Simulation summary

According to r2SCAN + T-matrix and Boltzmann transport, Cd on Mg's site in MgO (space group Fm-3m) (neutral, 1e20 defects/cm³) (remark: this method missed its lab check) has a lattice thermal conductivity at 300 K (with only the defect's mass change) of 43.8 W/(m K) and a lattice thermal conductivity at 300 K (with only the defect's force-constant change) of 48.0 W/(m K).
According to r2SCAN + T-matrix and Boltzmann transport, an In substitutional in diamond (C) (q = -1, without phonon-carrier scattering) (remark: this method missed its lab check on dopants that give free carriers; rough, as it's largely extrapolated to long waves) has a lattice thermal conductivity at 300 K (1e21 defects/cm³) of 112 W/(m K).
At the PBEsol (partly with r2SCAN force constants) + T-matrix and Boltzmann transport level, Ta on Sn's site in rutile SnO2 (space group P42/mnm) (charge +1, no free-carrier scattering, averaged over directions) (remark: the same calculation in r2SCAN missed its lab check on dopants that give free carriers; the defect's scattering is probably a little low) shows a lattice thermal conductivity at 300 K (1e17 defects/cm³) of 38.4 W/(m K), a lattice thermal conductivity at 300 K (1e18 defects/cm³) of 38.2 W/(m K), a lattice thermal conductivity at 300 K (1e19 defects/cm³) of 37.1 W/(m K), a lattice thermal conductivity at 300 K (1e20 defects/cm³) of 30.5 W/(m K) and a lattice thermal conductivity at 300 K (1e21 defects/cm³) of 16.4 W/(m K).
At the HSE06 (partly with r2SCAN force constants) + T-matrix and Boltzmann transport level, a Sc substitutional on In in bixbyite In2O3 (space group Ia-3, no. 206) (In(C2) site, charge q = 0, n_def = 1e20 cm⁻³) (remark: the same calculation in r2SCAN missed its lab check) shows a lattice thermal conductivity at 300 K (free paths limited by boundaries to 20 nm) of 3.69 W/(m K), a lattice thermal conductivity at 300 K (free paths limited by boundaries to 100 nm) of 6.07 W/(m K) and a lattice thermal conductivity at 300 K (free paths limited by boundaries to 1000 nm) of 10.1 W/(m K).